We ran r²SCAN on Mg at the Ir(111)/β-Si$_3$N$_4$(0001) coincidence interface (solute at its lowest-energy site, one per 1.60 nm², with Si$_3$N$_4$ strained 3.2% and 3.2% to fit a 25:3 surface-cell match at 30° rotation) (remark: an idealized interface, with no sites tried inside the Si3N4) and found that its shortest Mg–N interatomic distance involving the solute is 2.10 Å, its shortest Mg–Si interatomic distance involving the solute is 2.83 Å, its Bader charge of the magnesium solute is 1.73 e, its atomic magnetic moment of the Mg solute, Hirshfeld partitioning is 0.00 Bohr magnetons and its Voronoi cell volume of the Mg solute is 13.9 Å3.